First-principles data

With SevenNet-0 (machine-learned potential), we obtain for rock-salt CaSe (Fm-3m) (at 0.5 GPa) a volume of 26.2 Å3/atom.

With HSE06@PBE, we obtain for a free-standing 2D crystal of InGaSe2 a calculated E_gap of 2.47 eV.

With HSE, we obtain for Ba2TiSnO6 (Pmm2) a calculated E_gap of 3.64 eV.

With GGA-PBEsol, we obtain for NdOCl (P4/nmm) (+1.5% uniaxial strain along [100], other dimensions held) an average DOS within approximately ±0.2 eV of the Fermi level of 1.919 states/eV per atom, an electron spin polarization in an energy window around EF of 100 %, a maximum local spin moment of 2.859 Bohr magnetons, a strain energy of 1.645 meV atom⁻¹ and a σ_uniaxial (tensile > 0) of 2.205 GPa.